* HfC in Fm-3m, dissolved Li, rich limits set by the pure elements or spontaneous vacancies, ignoring other compounds: r2SCAN meta-GGA (remark: this method missed its lab check) equilibrium activation energy for diffusion by the Hf vacancy mechanism, relative to its most stable site (Hf-rich limit) 12.54 eV, equilibrium activation energy Q for diffusion via Hf vacancies in the C-rich limit, measured from its lowest-energy site 9.65 eV